YScAu6 (C2/m) by r²SCAN → states at the Fermi level 0.43 per eV per atom
ScHf3Pt12 (P4/mmm, tetragonal) by r²SCAN → states at the Fermi level 0.27 per eV per atom
GaHf2Te4 (C2/m, monoclinic) by r2SCAN+rVV10 → states at the Fermi level 0.35 per eV per atom
iron digermanide (C2/m, monoclinic) by r²SCAN → states at the Fermi level 0.26 per eV per atom
ScZrPdAu (Pmm2) by r²SCAN → states at the Fermi level 0.73 per eV per atom
AuBi2 (Fm-3m, cubic) by r2SCAN+rVV10 → states at the Fermi level 0.27 per eV per atom
La4IrSn (C2/c) by r²SCAN → states at the Fermi level 0.84 per eV per atom
Ti3IrS6 (R-3) by r²SCAN → states at the Fermi level 0.48 per eV per atom